Computed values

Calculations on Sn2GeTe3Se [Cm] with AM05 (remark: doubtful: it includes the strain energy of another functional's geometry) yield an energy of mixing from Sn2GeTe4 and Sn2GeSe4 in the C2/m structure of -1.453 meV/atom.
Calculations on Ag2Al2S3Se [C2] with HSE06 yield a theoretical widest gap near the Fermi level of 2.923 eV and a theoretical gap between filled and empty levels of 2.923 eV.
Calculations on F_i^0 in Na2SnF6 [P4_2/mnm] (36-atom supercell, elemental reference states) with PBEsol+D3(BJ) (remark: doubtful: it includes the strain energy of another functional's geometry) yield a defect formation energy of 0.3 eV.
With r2SCAN, we obtain for Ga5AlN3As3 [P31m] an energy of formation of -0.3 eV per atom.
With r²SCAN+rVV10, we obtain for a two-dimensional crystal of HfMo2O8 [P-3m1] (2 ML) an electron affinity of 5.4 eV.
Calculations on the InGa2BAs4 (010) surface [Cm] (9.8 Å thick) with r2SCAN yield a surface energy of 0.5 J/m².
With optB88-vdW, we obtain for ordered Ta0.5Nb0.5Ru [P4/mmm] a density of states within about 0.4 eV of the Fermi level of 1.091 states/eV per atom.
Calculations on Sn3PbO8 [Pm] with MACE-MPA-0 (machine-learned potential) (remark: doubtful: it relaxed to a cell whose proportions differ from the given one's by over 8%) yield a transverse speed of sound in a polycrystal of 2.318 km/s and an elastic Debye temperature of 324.1 K.